- Pt$_{2}$PdAl [No. 127]: r²SCAN real part of the dielectric function at 633 nm 0.27, ε$_{2}$ at 633 nm 24
- Sr$_{3}$Mg$_{5}$Zn$_{6}$ [No. 71]: r²SCAN real part of the dielectric function at 633 nm -11, ε$_{2}$ at 633 nm 15